DFT results

Calculations on the Al(Pt)[0] defect (4-fold site) in Sr2Pt3PdAl4 (#115) (calculated in a cell of 30 atoms) with r2SCAN+D3(BJ) yield an average DOS within approximately ±0.4 eV of the Fermi level of 0.463 states/eV per atom.

With DFT-PBEsol, we obtain for Rh2Pd7 (#162) an average DOS within approximately ±0.4 eV of the Fermi level of 1.709 states/eV per atom.

Calculations on the Ti(Co)[0] defect in TiCoNiZn (#216) (calculated in a cell of 32 atoms) with DFT-PBEsol yield an average DOS within approximately ±0.4 eV of the Fermi level of 0.737 states/eV per atom, a spin polarization near the Fermi level of 7.76 %, a total spin moment per cell of 5.962 μB and a max. atomic spin moment ms of 1.111 μB.

Calculations on a neutral Zr-on-Al antisite in Zr3PdCu2Al3 (P31m) (27-atom cell) with DFT-PBEsol yield an average DOS within approximately ±0.4 eV of the Fermi level of 0.632 states/eV per atom.

With r2SCAN+rVV10, we obtain for NbFe8Al3 (#156) an average DOS within approximately ±0.4 eV of the Fermi level of 0.634 states/eV per atom, a spin polarization near the Fermi level of -12.10 % and a max. atomic spin moment ms of 2.466 μB.

Calculations on a neutral Ni vacancy (4-fold site) in Sr2RhNi3Sb4 (P-4m2) (30-atom cell) with DFT-PBEsol yield an average DOS within approximately ±0.4 eV of the Fermi level of 0.602 states/eV per atom.

With HISS, we obtain for Au2In2SnBi (#160) an average DOS within approximately ±0.4 eV of the Fermi level of 0.311 states/eV per atom.

With DFT-HSE06, we obtain for the V(Pd)[0] defect (site 2 of 2) in Pd4GeSe8 (#166) (calculated in a cell of 26 atoms) an average DOS within approximately ±0.4 eV of the Fermi level of 0.302 states/eV per atom.

Calculations on NbRhP (Pnma) with DFT-HSE06 yield an average DOS within approximately ±0.4 eV of the Fermi level of 0.449 states/eV per atom.

Calculations on the Si(Ge) defect in filled skutterudite SrPt4Ge12 (4.17% Si-doped) with DFT-r2SCAN yield an average DOS within approximately ±0.4 eV of the Fermi level of 0.474 states/eV per atom.

With DFT-PBEsol, we obtain for Pt substituting for Ag in Ti2Pd3Ag (P4mm) (1 in 4) an average DOS within approximately ±0.4 eV of the Fermi level of 0.560 states/eV per atom.

With DFT-r2SCAN, we obtain for Sr3MgAl8 (#160) (remark: doubtful) an average DOS within approximately ±0.4 eV of the Fermi level of 0.506 states/eV per atom.

With DFT-r2SCAN, we obtain for the W(Pd) defect in TaPd (#129) (25% W-doped) an average DOS within approximately ±0.4 eV of the Fermi level of 0.682 states/eV per atom.

With DFT-r2SCAN, we obtain for WSiGe (#65) an average DOS within approximately ±0.4 eV of the Fermi level of 0.160 states/eV per atom.

Calculations on the Hf(Nb) defect in Nb2CrFe3 (#194) (sublattice concentration 1/12) with DFT-PBEsol yield an average DOS within approximately ±0.4 eV of the Fermi level of 1.343 states/eV per atom, a spin polarization near the Fermi level of -11.54 %, a total spin moment per cell of 10.71 μB and a max. atomic spin moment ms of 0.871 μB.

With HSEsol, we obtain for GeSiC3 (#44) (remark: doubtful: the average over energy may be far from the value at the Fermi level itself, and can even change the other way) an average DOS within approximately ±0.4 eV of the Fermi level of 0.062 states/eV per atom.

Calculations on MgZr6Sn (P-6m2) with N12 yield an average DOS within approximately ±0.4 eV of the Fermi level of 0.967 states/eV per atom.

With DFT-HSE06, we obtain for the Ag(Ir) defect (6-fold site) in Mn4Ir7Ge6 (#229) (sublattice concentration 1/14) (remark: not the ground state) an average DOS within approximately ±0.4 eV of the Fermi level of 0.237 states/eV per atom, a spin polarization near the Fermi level of 30.75 %, a total spin moment per cell of 39.6 μB and a max. atomic spin moment ms of 4.502 μB.

With DFT-HSE06, we obtain for the Ge(Mo)[0] defect in Nb4MoGe3 (#15) (calculated in a cell of 32 atoms) an average DOS within approximately ±0.4 eV of the Fermi level of 0.430 states/eV per atom.

Calculations on the Pb(Ga) defect (5-fold site) in Ba2CuGa3Al4 (#21) (sublattice concentration 1/9) with DFT-HSE06 yield an average DOS within approximately ±0.4 eV of the Fermi level of 0.278 states/eV per atom.

Calculations on the Zn(Pt)[0] defect (8-fold site) in La2Pt3Zn4In (#115) (calculated in a cell of 30 atoms) with DFT-r2SCAN yield an average DOS within approximately ±0.4 eV of the Fermi level of 0.521 states/eV per atom.

Calculations on the Hf(Eu) defect in EuNiSi2 (#63) (sublattice concentration 1/8) with DFT-r2SCAN (remark: not the ground state) yield an average DOS within approximately ±0.4 eV of the Fermi level of 1.339 states/eV per atom, a spin polarization near the Fermi level of 72.05 %, a total spin moment per cell of 47.72 μB and a max. atomic spin moment ms of 6.700 μB.

With rev-vdW-DF2, we obtain for the Al(Ge)[0] defect in Zr3CuAl3Ge2 (#189) (calculated in a cell of 27 atoms) an average DOS within approximately ±0.4 eV of the Fermi level of 0.401 states/eV per atom.

With DFT-HSE06, we obtain for the La(Sr) defect in Sr2PdIn2Sn4 (#139) (sublattice concentration 1/8) an average DOS within approximately ±0.4 eV of the Fermi level of 0.422 states/eV per atom.

With DFT-PBEsol, we obtain for CuMn2Sn2 (#51) an average DOS within approximately ±0.4 eV of the Fermi level of 0.614 states/eV per atom, a spin polarization near the Fermi level of -5.09 %, a G_Hill of 50.91 GPa, a VRH Young's modulus of 133.1 GPa, a max. atomic spin moment ms of 2.452 μB and a Poisson's ratio from the Hill-averaged bulk and shear moduli of 0.307.

With DFT-r2SCAN, we obtain for La2GaTe (#63) an average DOS within approximately ±0.4 eV of the Fermi level of 0.707 states/eV per atom.

Calculations on Cs3As (#185) with DFT-PBEsol yield an average DOS within approximately ±0.4 eV of the Fermi level of 0.663 states/eV per atom.

With DFT-HSE06, we obtain for the Ga(Al) defect (next to 6 Al, 2 Ir and 5 Pd) in IrPd3Al4 (#146) (sublattice concentration 1/16) an average DOS within approximately ±0.4 eV of the Fermi level of 0.317 states/eV per atom.

Calculations on Zr6AlTe2 (#157) with DFT (LDA) yield an average DOS within approximately ±0.4 eV of the Fermi level of 0.789 states/eV per atom.

Calculations on the Pb(Ge) defect in La4GeAs2 (#122) (sublattice concentration 1/4) with DFT-PBEsol yield an average DOS within approximately ±0.4 eV of the Fermi level of 0.775 states/eV per atom.

With BEEF-vdW, we obtain for the V(Mg)[0] defect (site 1 of 3) in Mg5Ag4Cu (#123) (calculated in a cell of 40 atoms) an average DOS within approximately ±0.4 eV of the Fermi level of 0.305 states/eV per atom.

Calculations on a vanadium atom occupying a chromium lattice site in CrNi7 (#123) (sublattice concentration 1/4) with DFT-r2SCAN (remark: doubtful) yield an average DOS within approximately ±0.4 eV of the Fermi level of 1.248 states/eV per atom, a spin polarization near the Fermi level of -28.03 %, a total spin moment per cell of 19.39 μB and a max. atomic spin moment ms of 2.436 μB.